First-principles data

Formula, System, Theory, Remark, Result
bare α-Al2O3(0001), "surface Al atom (bonded to 3 O, and to Cl of the adsorbate; 0.5 Å above the adsorbate-free surface's top heavy atom; one of 2 alike) beside reacted SiCl2 (split into Si (on O) and 2 × Cl (on Al)), coverage 0.73 per nm²", PBEsol ΔSCF on r2SCAN+rVV10 geometries, "its lab check passed, but had no case like this; its calibration, in a metal, may not carry over; other products may be lower", "EB(Al 2p3/2) (adsorbate-free surface E_vac = 0, calibrated to one experimental line) 78.24 eV"
pristine AlN (10-10) facet, "surface Al atom (bonded to 3 N, and to C of the adsorbate; 0.2 Å above the adsorbate-free surface's top heavy atom) beside reacted SiMe3(NHSiMe3) (split into C5H16NSi2 (on Al and N) and CH3 (on Al)), surface coverage 0.59 nm⁻²", HSE06 ΔSCF on r2SCAN+rVV10 geometries, "its lab check passed, but had no case like this; its calibration, in a metal, may not carry over; other products may be lower", "EB(Al 2p3/2) (adsorbate-free surface E_vac = 0, calibrated to one experimental line) 77.77 eV"
bare Al(111), "surface Al atom (bonded to 9 Al, and to O of the adsorbate; 0.2 Å above the adsorbate-free surface's top heavy atom) beside the adsorbed product of the step AlMe2(OiPr) → AlMe(OiPr)* + Me*, coverage 0.91 per nm²", RPBE ΔSCF on r2SCAN+rVV10 geometries, "its lab check passed, but had no case like this; the product may have lower forms", "binding energy of the Al 2p3/2 photoemission line (zero at the Fermi level, calibrated using one measured line) 73.17 eV; Al 2p3/2 relative binding energy (substrate line set to zero) 0.53 eV"